First-principles data

* hexagonal La₂O₃ (P3̄m1), Hᵢ-Hf_La complex, charge -1, spin 1/2, about Cs symmetry, nucleus: La with 7 O at 2.36 to 2.84 Å, 3.86 Å from the atom with the most spin: DD-PBE0 on HSE06 geometries (remark: hardly checked against measurements for such a metal; a lower, rearranged state exists; the cell is far too small for this state; the orbital term is left out, and may be large; the isotropic part lacks core polarization) A_iso(¹³⁹La) -8.47 MHz, lanthanum-139 axial hyperfine parameter b (with A∥ = a + 2b) 4.71 MHz